{"compound": "As4 Hf1 Ni4", "space_group": "#6", "method": "r2SCAN+rVV10", "average volume per atom [Å^3/atom]": 14.4}
{"compound": "LaPtNbO6", "space_group": "P21/m", "method": "r2SCAN", "E_f [eV/atom]": -2.41}
{"compound": "Ag1 As4 Ga1 Ge2", "space_group": "#82", "method": "r2SCAN+rVV10", "average volume per atom [Å^3/atom]": 23.2}
{"compound": "Fe8 Hf2 Ta1 Zr1 (011̄2)", "space_group": "#156", "method": "r2SCAN", "surface formation energy [J/m²]": 2.73}
{"compound": "Sc4 Se5", "space_group": "#14", "method": "r2SCAN+rVV10", "average volume per atom [Å^3/atom]": 21.9}
{"compound": "In1 Sb1 Se1", "space_group": "#6", "method": "r2SCAN+rVV10", "shear modulus μ [GPa]": 11, "modulus of elasticity [GPa]": 28}
{"compound": "F1 O2 V1", "space_group": "#144", "method": "r2SCAN", "average volume per atom [Å^3/atom]": 12.0}
{"compound": "Bi6 Ca5 Cl6 Ni1 O12", "space_group": "#6", "method": "HSE06", "calculated energy band gap [eV]": 3.69}
{"compound": "Ge1 O1 Sn1", "space_group": "#11", "method": "r2SCAN+rVV10", "ρ_calc [g/cm3]": 6.08, "ΔE vs. competing phases [meV atom⁻¹]": 63, "E_coh [eV/atom]": 4.37, "DOS(E_F) [per eV per atom]": 0.02}
{"compound": "Al3 Lu3 O12 Sc2", "space_group": "#230", "method": "G0W0 with spin-orbit coupling", "calculated energy band gap [eV]": 7.11}
{"compound": "Mo1 O7 W1 Zr1", "space_group": "#1", "method": "r2SCAN+rVV10", "ρ_calc [g/cm3]": 6.74, "ΔE vs. competing phases [meV atom⁻¹]": 79, "E_coh [eV/atom]": 6.67, "DOS(E_F) [per eV per atom]": 0.08}
{"compound": "N5 Sc8", "space_group": "#166", "method": "r2SCAN", "bulk modulus [GPa]": 123}
{"compound": "beta-TaON", "method": "HSE06", "Young's modulus calculated with HSE06 [GPa]": 378, "shear modulus (HSE06) [GPa]": 147, "bulk modulus calculated with the HSE06 hybrid functional [GPa]": 299, "Z_ac [MRayl]": 73.8}
{"compound": "Al1 O4 P1", "space_group": "#22", "method": "r2SCAN", "calculated lowest direct bandgap [eV]": 4.35}
{"compound": "Al1 Ca1 O2", "space_group": "#74", "method": "r2SCAN", "magnetic moment [μ_B/atom]": 0.00}
{"compound": "BeCN2", "space_group": "Cc", "method": "r2SCAN", "magnetic moment [μ_B/atom]": 0.00}
{"compound": "NaCuTe", "space_group": "F-43m", "system": "temperature: 300", "method": "r2SCAN+rVV10", "highest principal lattice thermal conductivity (LTC) at 300 K from an r2SCAN phonon BTE calculation [W/m-K]": 0.86, "isotope-pure κ_ph at T = 300 K, averaged over directions (BTE, r2SCAN) [W/m-K]": 0.87, "relative weight of four-phonon processes in the scattering of heat-conducting phonons at 300 K (r2SCAN Boltzmann transport) [%]": 21.0, "cutoff MFP giving half of the total lattice thermal conductivity at 300 K by the BTE with the r2SCAN meta-GGA [nm]": 8.2, "lattice thermal conductivity along the a axis at 300 K from the Boltzmann transport equation with r2SCAN [W/m-K]": 0.86, "BTE-calculated b-direction phonon thermal conductivity κ_ph at 300 K in r2SCAN [W/m-K]": 0.86}
{"compound": "B6 Fe1 Re3 Ru2", "space_group": "#187", "method": "r2SCAN", "magnetic moment [μ_B/atom]": 0.00}
{"compound": "Mg1 Mo2 Se6 W1", "space_group": "#1", "method": "r2SCAN+rVV10", "average volume per atom [Å^3/atom]": 21.1}
{"compound": "Al1 F1 Se5 Sn2", "space_group": "#10", "method": "r2SCAN+rVV10", "average volume per atom [Å^3/atom]": 24.6}
{"compound": "Cu5 Fe3", "space_group": "#123", "method": "r2SCAN", "ρ_calc [g/cm3]": 8.61, "ΔE vs. competing phases [meV atom⁻¹]": 109, "E_coh [eV/atom]": 4.07, "DOS(E_F) [per eV per atom]": 0.52}
{"compound": "Al1 B2 O6 Y1", "space_group": "#15", "method": "r2SCAN", "calculated energy band gap [eV]": 6.59}
{"compound": "Bi2 Ca1 Ge2", "space_group": "#2", "method": "r2SCAN", "average volume per atom [Å^3/atom]": 28.0}
{"compound": "wurtzite LiCl", "system": "type: rock salt", "method": "the RPA on a second structure type (on r2SCAN's orbitals)", "relative energy of the rocksalt phase in the random-phase approximation [meV atom⁻¹]": -5}
{"compound": "NaSr2LaFe2Os2O12", "space_group": "P4/mmm", "method": "r2SCAN+U", "bulk modulus [GPa]": 185}
{"compound": "Co1 Si1 (210)", "space_group": "#14", "system": "no spin", "method": "r2SCAN", "surface formation energy [J/m²]": 2.20}
{"compound": "B2 Mn1 Mo2 (110)", "space_group": "#127", "method": "r2SCAN+rVV10", "surface formation energy [J/m²]": 3.73}
{"compound": "Ba2 Fe1 N3 Sr1", "space_group": "#2", "method": "r2SCAN", "average volume per atom [Å^3/atom]": 21.5}
{"compound": "N3 Rh1 Ti4", "space_group": "#194", "method": "r2SCAN", "ρ_calc [g/cm3]": 6.41, "ΔE vs. competing phases [meV atom⁻¹]": 49, "E_coh [eV/atom]": 6.44, "DOS(E_F) [per eV per atom]": 0.63}
{"compound": "F8 Pd1 Zr1", "space_group": "#123", "method": "r2SCAN+rVV10", "calculated energy band gap [eV]": 0.00}
{"compound": "V2Pd2N", "space_group": "R-3m", "method": "r2SCAN", "remark": "the magnetic order is undecided", "magnetic moment [μ_B/atom]": 0.00}
{"compound": "Co1 Mn1 O2", "space_group": "#31", "method": "r2SCAN", "E_f [eV/atom]": -1.46}